TaWRu6 in No. 123, neutral interstitial B, 32-atom cell, chemical potentials of the pure elements
functional: MACE-MPA-0 (machine-learned potential)
defect formation energy: -1.05 eV

AgCu7 in No. 10, neutral vacant Cu site (site 1 of 5), 32-atom simulation cell, Cu-rich chemical potentials
functional: HSE06
remark: doubtful: it includes the strain energy of another functional's geometry
defect formation energy: 1.06 eV

KSO4 in No. 2, neutral native O interstitial, 24-atom cell, chemical potentials of the pure elements
functional: r²SCAN
defect formation energy: 0.94 eV

La3Ni2N3P2 in No. 139, neutral vacant N site (next to 6 La), 50-atom cell, chemical potentials of the pure elements
functional: r²SCAN
defect formation energy: 2.80 eV

ScSbSe2Te in No. 1, neutral vacant Sc site (next to 6 Se), 30-atom cell, chemical potentials of the pure elements
functional: PET-OMat-S (machine-learned potential)
remark: doubtful: it includes the strain energy of another functional's geometry
defect formation energy: 4.66 eV

NiSn2 in No. 225, neutral native Sn interstitial, 24-atom simulation cell, Sn-rich chemical potentials
functional: rev-vdW-DF2
remark: doubtful: it includes the strain energy of another functional's geometry
defect formation energy: 3.97 eV

Ga2AlP3 in No. 8, neutral vacant P site (site 3 of 6), 36-atom cell, chemical potentials of the pure elements
functional: r²SCAN
defect formation energy: 4.04 eV

Sr2RuCoSi2 in No. 115, neutral vacant Sr site, 24-atom cell, chemical potentials of the pure elements
functional: r²SCAN
defect formation energy: 2.36 eV

Cd6SnO8 in No. 225, neutral native O interstitial, 30-atom cell, chemical potentials of the pure elements
functional: PBEsol
defect formation energy: 1.44 eV

TiPd5Sb in P4/mmm, neutral Pd vacancy (10-fold site), 28-atom cell, from the pure elements
functional: r²SCAN
defect formation energy: 1.51 eV

LaAu2Zn2 in No. 139, neutral vacant Au site, 25-atom cell, chemical potentials of the pure elements
functional: r2SCAN+SOC
remark: doubtful: it includes the strain energy of another functional's geometry
defect formation energy: 1.71 eV

TiCo2Cu in P4/mmm, neutral Co vacancy, 32-atom cell, from the pure elements
functional: r²SCAN
remark: doubtful
defect formation energy: 1.60 eV

Hf2V3Co in No. 166, neutral interstitial N, 24-atom cell, chemical potentials of the pure elements
functional: r²SCAN
defect formation energy: -1.26 eV

V3FeGaSe8 in No. 160, neutral vacant Se site (next to 1 Ga and 3 V), 26-atom cell, chemical potentials of the pure elements
functional: r²SCAN
remark: doubtful
defect formation energy: 1.92 eV

Ta2Pt9Ag in No. 123, neutral vacant Pt site (site 3 of 4), 24-atom cell, chemical potentials of the pure elements
functional: revTPSS
remark: doubtful: it includes the strain energy of another functional's geometry
defect formation energy: 2.57 eV

CrPd9Cu2 in No. 123, neutral vacant Pd site (site 3 of 4), 48-atom cell, chemical potentials of the pure elements
functional: BEEF-vdW
remark: not the ground state; doubtful: it includes the strain energy of another functional's geometry
defect formation energy: 0.70 eV

Ti3MoNi2 in No. 123, neutral Ti on the Ni site, 24-atom cell, chemical potentials of the pure elements
functional: r²SCAN
defect formation energy: 1.19 eV

MgHgZn2Te4 in P3m1, neutral Zn-on-Hg antisite, 32-atom cell, from the pure elements
functional: HSE06
remark: doubtful: it includes the strain energy of another functional's geometry
defect formation energy: -0.76 eV

Pt3Pd3GeSi2 in No. 143, neutral vacant Pt site, 27-atom cell, chemical potentials of the pure elements
functional: PBEsol
defect formation energy: 1.44 eV

palladium(III) oxide in No. 65, neutral vacant Pd site (site 2 of 3), 30-atom simulation cell, Pd-rich chemical potentials
functional: optB88-vdW
remark: doubtful: it includes the strain energy of another functional's geometry
defect formation energy: 3.23 eV

SnGe10Si in No. 156, neutral vacant Sn site, 48-atom cell, chemical potentials of the pure elements
functional: HSE06
remark: doubtful: it includes the strain energy of another functional's geometry
defect formation energy: 2.24 eV

Th3P4-type Pa3As4, neutral native As interstitial, 28-atom simulation cell, As-rich chemical potentials
functional: SevenNet-0 (machine-learned potential)
defect formation energy: 1.66 eV

ordered Sr0.375Ca0.625 in No. 166, neutral vacant Ca site (site 1 of 3), 32-atom simulation cell, Ca-rich chemical potentials
functional: PBEsol
defect formation energy: 1.27 eV

AgAuSn in No. 216, neutral Au on the Sn site, 24-atom cell, chemical potentials of the pure elements
functional: PET-OMAD-S (machine-learned potential)
defect formation energy: 1.16 eV

SrRuP in No. 129, neutral vacant P site, 24-atom cell, chemical potentials of the pure elements
functional: HSE06
remark: doubtful: it includes the strain energy of another functional's geometry
defect formation energy: 5.05 eV

AuInSn in F-43m, neutral In-on-Au antisite, 24-atom cell, from the pure elements
functional: optB88-vdW
remark: doubtful: it includes the strain energy of another functional's geometry
defect formation energy: 1.20 eV

Sc2Co2Si in No. 2, neutral vacant Co site, 30-atom cell, chemical potentials of the pure elements
functional: PET-OMat-S (machine-learned potential)
defect formation energy: 1.45 eV

ordered Sn0.3125Ge0.5625Si0.125 in No. 8, neutral vacant Sn site (site 5 of 5), 48-atom cell, chemical potentials of the pure elements
functional: r2SCAN+D3(BJ)
remark: doubtful
defect formation energy: 2.32 eV

Y2NiAl8 in No. 123, neutral vacant Y site, 33-atom cell, chemical potentials of the pure elements
functional: r²SCAN
defect formation energy: 2.67 eV

Ti2Ru3Ga in P-3m1, neutral Ti-on-Ru antisite (next to 1 Ga, 6 Ru and 7 Ti), 36-atom cell, from the pure elements
functional: PBEsol
defect formation energy: 0.98 eV

BaCaTa2O6 in P4/mmm, neutral Ta vacancy, 40-atom cell, from the pure elements
functional: PBEsol
defect formation energy: -0.11 eV

SrCuGe in No. 129, neutral Sr on the Cu site, 24-atom cell, chemical potentials of the pure elements
functional: PBEsol
defect formation energy: 1.94 eV